Within r²SCAN, orthorhombic Sr₂Ni₂InSn₅ in Amm2 (remark: doubtful) is found to have an energy of mixing from SrNiSn3 and SrNiIn3 in the I4mm structure of -10.94 meV/atom.
monoclinic Sr₂Ni₂In₅Sn in C2 was studied in HSE06 (remark: doubtful), where its energy of mixing from SrNiSn3 and SrNiIn3 in the I4mm structure equals -14.79 meV/atom.